formula & space group & system & method & remark & calculated band gap E$_g$ [eV] \\
\hline
CaCl$_4$Pd & #140 & - & AM05 & - & 0.5 \\
C$_3$Mo$_2$Y$_2$ & #12 & - & TPSS & - & 0.0 \\
GeSc$_2$Se$_4$ & #2 & - & TPSSh & - & 1.0 \\
Br$_4$GaHg & #2 & - & PBE0 & - & 4.1 \\
FeRh2In & P4/mmm & spins 120° spiral & DFT-PBEsol & - & 0.0 \\
C$_4$N$_5$S$_3$ & #2 & - & HSE06+D3(BJ) & - & 0.0 \\
CdSe$_5$Sn$_4$ & #139 & - & DFT-HSE06 & doubtful & 0.3 \\
C4H3P3 & Pc & - & HSE06+D3 & - & 2.7 \\
Au$_3$Sc$_5$ & #123 & - & DFT-PBEsol & - & 0.0 \\
C$_6$H$_6$N$_2$OSe$_2$ & #4 & on the lattice of C6H6N2OS2 & r2SCAN+D3(BJ) & - & 1.3 \\
4H-germanium & - & +1.5% shear strain between [11-20] and [1-100] & vdW-DF2 & - & 0.0 \\
Ge$_6$Si$_5$Zr & #21 & - & DFT-PBEsol & doubtful: the gap is so narrow that the bands may be crossed or inverted & 0.1 \\